First-principles data

orthorhombic La4Pt3Ni in Pmm2, Au(Ni), 1 in 4 by rMS-RPBEl (remark: doubtful: it includes the strain energy of another functional's geometry) -> substitution energy E_sub -1.13 eV